First-principles data

* Tl₂O in P6₃mc: r2SCAN+rVV10 rigidity modulus 14 GPa, Young modulus 36 GPa
* CsPbSb in P4̄m2: r2SCAN+rVV10 heat of formation -0.44 eV atom⁻¹